DFT results

Calculations on Sb_Si in silicon (Si) (q = +1) with DFT (r2SCAN) yield a Sb-Si bond length (4 nearest Si atoms) of 2.56 Å and a longitudinal force constant ΦL(Sb–Si) for the 4 Si atoms nearest to Sb of 7.2 eV/Å².